Simulation summary

Formula  Space group  Functional  Remark  Result
PdCoSn2  Pnnm  MACE-MPA-0 (machine-learned potential)  -  formation energy per atom -0.22 eV atom⁻¹
NbMoS3Se  P3m1  GFN1-xTB (tight binding)  doubtful: it relaxed to a cell whose proportions differ from the given one's by over 8%; without LO-TO splitting  ω_max(Γ) 389 1/cm